Calculated properties

PBE predicts that hafnium niobium oxide (HfNbO4) (space group P21/m) has a mean density of states in a window of roughly ±0.4 eV centred on E_F of 0.353 states/eV per atom. r²SCAN+rVV10 predicts that Ca3ZrOsO7 (space group I4mm) has a mean density of states in a window of roughly ±0.4 eV centred on E_F of 0.171 states/eV per atom, a spin polarisation in the vicinity of the Fermi level of -47.72 % and a maximum spin magnetic moment on a single atom of 0.957 μB. GFN1-xTB (tight binding) predicts that molybdenum rhenium sulfide (Mo3ReS8) (space group Imm2) (remark: doubtful: it relaxed to a cell whose proportions differ from the given one's by over 8%) has a mean density of states in a window of roughly ±0.4 eV centred on E_F of 0.229 states/eV per atom. PBEsol gives yttrium nickel boride (Y3Ni13B2) (space group P6/mmm) a mean density of states in a window of roughly ±0.4 eV centred on E_F of 0.776 states/eV per atom, a spin polarisation in the vicinity of the Fermi level of -11.36 % and a maximum spin magnetic moment on a single atom of 0.191 μB. PBE gives platinum bismuth selenide (Pt3Bi2Se2) (space group I213) (uniaxially strained by -1% along [110]) a mean density of states in a window of roughly ±0.4 eV centred on E_F of 0.277 states/eV per atom, a strain energy of 0.235 meV/atom and a longitudinal stress in uniaxial tension (+) or compression (−) of -0.319 GPa. PBEsol gives rhenium molybdenum oxide (ReMoO6) (space group P4/nmm) (-4.5% (001) biaxial strain) a mean density of states in a window of roughly ±0.4 eV centred on E_F of 0.175 states/eV per atom. r²SCAN+rVV10 predicts that Bi7AsTe4 (space group P3m1) (on the lattice of Bi7AsSe4) has a mean density of states in a window of roughly ±0.4 eV centred on E_F of 0.379 states/eV per atom. PBE+D3(BJ) gives B5N8Sc3 (space group P3m1) a mean density of states in a window of roughly ±0.4 eV centred on E_F of 0.307 states/eV per atom. rev-vdW-DF2 predicts that intermetallic NiMn (space group Amm2) (at p = 5 GPa) has a mean density of states in a window of roughly ±0.4 eV centred on E_F of 1.302 states/eV per atom and a maximum spin magnetic moment on a single atom of 1.932 μB. PBE+D3(BJ) gives As7B6In (space group Fmm2) a mean density of states in a window of roughly ±0.4 eV centred on E_F of 0.091 states/eV per atom. LDA gives MnS2 (manganese disulfide) (space group Fd-3m) a mean density of states in a window of roughly ±0.4 eV centred on E_F of 0.399 states/eV per atom, a spin polarisation in the vicinity of the Fermi level of -7.35 % and a maximum spin magnetic moment on a single atom of 2.943 μB. In experiments on MnS2 (pyrite, Pa-3), the ordered moment is 5 μB (for Mn). PBE predicts that tantalum tungsten sulfide (TaW3S8) (space group P-6m2) has a mean density of states in a window of roughly ±0.4 eV centred on E_F of 0.174 states/eV per atom.